DFT results

crystal & symmetry & system & theory & remark & result \\
\hline
Ge3Sn & P-4m2 & - & DFT (PBE) & - & enthalpy of formation 0.04 eV/atom \\
CdHgSeTe & P3m1 & - & DFT-LDA & - & atomic volume 29.9 A^3/atom \\
Ta8Nb2Si5 & C2/m & - & DFT (PBE) & doubtful: the cells may differ in a second way, such as a distortion that only some of them made, so their differences needn't come from the stated change & electronic density of states near the Fermi level (within about 0.4 eV) 0.460 states/eV per atom \\
KLaO2 & R-3m & - & PET-OMat-S (machine-learned potential) & without LO-TO splitting & ω_max(Γ) 404 1/cm \\
BaReSbBi & I4/mmm & - & MACE-MPA-0 (machine-learned potential) & - & enthalpy of formation -0.01 eV/atom \\
Ag2In4Sn & I4mm & (100) biaxial strain, ε∥ = +2.4%, ε⊥ = 0 & DFT (PBEsol) & - & nearest-neighbor distance averaged over all atoms 3.043 Å; min. Ag–1NN distance 2.856 Å; longest Ag–neighbour distance in the first coordination sphere 3.602 Å \\
TiGeSi & Fdd2 & - & DFT (PBE) & - & electronic density of states near the Fermi level (within about 0.2 eV) 0.363 states/eV per atom \\
Ga2CS & P3m1 & (0001) biaxial strain, ε∥ = +3%, ε⊥ = 0 & DFT (PBE) & doubtful & calculated electronic band gap 0.83 eV \\